Q: What does r²SCAN+rVV10 with HSE06 band edges give for the Re(0001)/fluorite-type SrF₂(110) interface?
A: The Ec − EF at the interface is 3.69 eV.

Q: What does r²SCAN+rVV10 with HSE06 band edges give for ZnSb₂O₆(100) contacted by Pd(111) (remark: this method failed a lab check: a barrier's change between two metals on one substrate)?
A: The Ec − EF at the interface is 0.26 eV and the EF − Ev at the interface is 2.55 eV.

Task: estimate the HSE06 + SOC result for the interface of Si₁₋ₓGeₓ (x = 0.625) with Si₁₋ₓGeₓ (x = 0.25) (substrate: Si₀.₇₅Ge₀.₂₅(001)).
Answer: CBO (Si₀.₇₅Ge₀.₂₅ relative to Si₀.₃₇₅Ge₀.₆₂₅) -0.182 eV, VBO (Si₀.₃₇₅Ge₀.₆₂₅ relative to Si₀.₇₅Ge₀.₂₅) 0.388 eV, theoretical Eg(Si₀.₃₇₅Ge₀.₆₂₅) 0.814 eV and theoretical Eg(Si₀.₇₅Ge₀.₂₅) 1.020 eV

Task: estimate the a dielectric-dependent hybrid + SOC result for YAl0.5In0.5O3/Sr0.5Pb0.5TiO3 on SrTiO3(001) (remark: this method failed a lab check: barrier for electrons).
Answer: CBO (Sr₀.₅Pb₀.₅TiO₃ relative to YAl₀.₅In₀.₅O₃) -2.419 eV